Computed values

compound; space group; case; measured; method; remark; result
tetragonal InPtMg; I4mm; -; -; rMS-RPBEl; -; volume 18.0 Å³ per atom
orthorhombic Hg₃Cd₃Se₂Te₄; C222; -; -; r2SCAN+D3(BJ)-ATM; doubtful: the gap is so narrow that the bands may be inverted; hole mass (harmonic mean over directions) 0.070 m_e
tetragonal strontium thioaluminate; I422; -; -; PET-OMat-S (machine-learned potential); -; "shear modulus (Hill average) 21.44 GPa; Young's modulus (Hill average) 53.73 GPa; elastic constant C11 53.48 GPa; elastic constant C12 23.99 GPa; elastic constant C13 16.95 GPa; elastic constant C33 116.1 GPa"
Cs2PtF2Br2; Pmm2; -; -; DD-r2SCANH; -; calculated band gap 5.55 eV
rock-salt NaF; Fm-3m; +3% biaxial strain in the (111) plane; unstrained NaF (NaCl structure, Fm-3m): band gap 11.6 eV; r2SCAN; -; calculated smallest direct gap 7.067 eV
InCuSb; F-43m; -; -; HSE06; -; bulk modulus 67 GPa
In2Se; P-3m1; -; -; HSEsol; -; lowest optical phonon at the zone centre (negative if imaginary) 85.59 cm⁻¹
SrAlInSnO6; R3; +1% biaxial strain in the (11-20) plane; -; HLE16; -; calculated band gap 3.94 eV
monoclinic ZnMgSb₂O₇; C2; -; -; r2SCAN; doubtful; hole mass (harmonic mean over directions) 3.988 m_e
tetragonal B₅N₄As; I4̄; -; -; GFN1-xTB (tight binding); -; bulk modulus 297 GPa
InHCl; Immm; on the lattice of InHBr; -; r2SCAN; "doubtful: it relaxed to a cell whose proportions differ from the given one's by over 8%; without LO-TO splitting"; top optical phonon 4422 cm⁻¹
hexagonal Al₅Mn; P6̄2m; -; -; LDA; -; "shear modulus (Hill average) 67.50 GPa; Young's modulus (Hill average) 171.9 GPa; elastic constant C11 223.3 GPa; elastic constant C12 101.8 GPa; elastic constant C13 63.23 GPa; elastic constant C33 234.5 GPa"
rhombohedral NbScSr₂O₆; R3̄; -; -; r2SCAN; -; volume 13.1 Å³ per atom
3R-MoSe2; R3m; -1% uniaxial strain along [11-20]; -; HSE06+D3; -; mean transverse strain 0.214 %
cubic Ga₃Y; Pm3̄m; -; -; PBEsol; -; resistivity at 300 K 14.7 μΩ cm
tetragonal AlCu₂Ni; P4/mmm; -; -; SevenNet-l3i5 (machine-learned potential); -; volume 12.0 Å³ per atom